{"formula": "amorphous InGaZnO4 of low density (5.53 g/cm³)", "case": "O atom (neighbours Zn at 1.95 Å (which has 4 O), In at 2.08 Å (5 O), In at 2.08 Å (5 O); 3.44 Å from the defect) at an O vacancy holding one H (charge 0; as H on metal; the missing O was bonded to 3 In and 1 Ga; nearest metals In at 1.9 Å, Zn at 2.1 Å, In at 2.3 Å, Ga at 3.0 Å and Ga at 3.5 Å)", "xc": "HSE06 on r2SCAN geometries", "remark": "a learned potential made the glass; this form is never the stable one in HSE06", "s-orbital spin population in the atom's PAW sphere [electrons]": 0.006, "p-projected spin density integrated over the atomic PAW sphere [electrons]": 0.051}
{"formula": "gas-phase reaction SnH3(NEtMe) → SnH2 + HNEtMe", "xc": "transition-state theory on PBE0-D3(BJ)", "remark": "not checked against measurements", "lg(k∞/s⁻¹) at T = 200 °C": -5.9, "lg(k∞/s⁻¹) at T = 300 °C": -2.5, "lg(k∞/s⁻¹) at T = 400 °C": -0.2}
{"formula": "Σ75 (7-51)[11-2] symmetric tilt grain boundary in diamond-cubic C", "xc": "GGA-PBEsol", "remark": "not checked against measurements", "grain boundary formation energy [J/m2]": 2.937}
{"formula": "(0001) surface of wurtzite CoO bearing 5.7 bridging OH groups per square nanometre, representing cobalt native oxide", "case": "MoF6 adsorbed, surface cell area 1.40 nm²", "xc": "transition-state theory on rev-vdW-DF2//r2SCAN+rVV10", "remark": "not checked against measurements; includes a rearrangement of the surface; this method nearly closes the oxide's gap", "kB T² d ln k_des/dT for molecular desorption at 250 °C [eV]": 2.53, "base-10 logarithm of the rate constant for desorption of the intact molecule in s⁻¹ at 150 °C": -13.0, "base-10 logarithm of the rate constant for desorption of the intact molecule in s⁻¹ at 250 °C": -7.2, "base-10 logarithm of the rate constant for desorption of the intact molecule in s⁻¹ at 350 °C": -3.3, "base-10 logarithm of the rate constant for desorption of the intact molecule in s⁻¹ at 450 °C": -0.5}
{"formula": "7L-MoSe2 in the AbA/BcB/CaC/AbA/BcB/CaC/AbA stacking configuration", "case": "site order: bottom to top, uppercase = anion", "xc": "optB86b-vdW", "remark": "not checked against measurements", "van der Waals gap between the facing atomic planes of layers 1 and 2 from the bottom [angstrom]": 3.164, "van der Waals gap between the facing atomic planes of layers 2 and 3 from the bottom [angstrom]": 3.166, "van der Waals gap between the facing atomic planes of layers 3 and 4 from the bottom [angstrom]": 3.166, "van der Waals gap between the facing atomic planes of layers 4 and 5 from the bottom [angstrom]": 3.166, "van der Waals gap between the facing atomic planes of layers 5 and 6 from the bottom [angstrom]": 3.166, "van der Waals gap between the facing atomic planes of layers 6 and 7 from the bottom [angstrom]": 3.165}
{"formula": "the gas-phase insertion MoOF4 + SiCl2 → MoO(SiCl2F)F3", "xc": "collision theory for hard spheres 5 Å across", "remark": "not checked against measurements; no saddle was found, and the real rate may be far lower; may be far slower at low pressure", "log10 k∞ at 100 °C (upper limit, k∞ in cm³ molecule⁻¹ s⁻¹)": -9.6, "log10 k∞ at 200 °C (upper limit, k∞ in cm³ molecule⁻¹ s⁻¹)": -9.5, "log10 k∞ at 300 °C (upper limit, k∞ in cm³ molecule⁻¹ s⁻¹)": -9.5, "log10 k∞ at 400 °C (upper limit, k∞ in cm³ molecule⁻¹ s⁻¹)": -9.4}
{"formula": "alpha-GeTe", "sg": "R3m", "case": "Cr on Ge's site", "xc": "r2SCAN+rVV10 with HSE06 band edges", "remark": "this method missed its lab check", "lowest stable charge state [e]": -1}
{"formula": "O-adsorbed Cu(111) (θ = 13.7 O/nm², initially adsorbate-free surface)", "case": "removal of one surface atom as CuO(g), 0.66 nm² supercell", "xc": "r2SCAN+rVV10", "remark": "not checked against measurements; a rebuilt layer, which a real surface needn't reach; an upper bound; r2SCAN+rVV10's magnetism here may be an artefact", "lowest removal energy found among the sites, with any ligands supplied by the surface [eV]": 5.67}